Computed values

With DFT-HSE06, we obtain for interstitial cobalt (Co$_\text{i}$) in baddeleyite-type hafnia (charge-state-specific ground-state geometry) (remark: the supercell may bias an open shell's anisotropy; not checked against measurements) a slope of the formation energy with tensile biaxial strain in the (001) plane (charge +2, Fermi level at the valence band top) of -97 meV/% and a slope of the formation energy with tensile strain under uniaxial stress along [100] (charge +2, Fermi level at the valence band top) of -21 meV/%.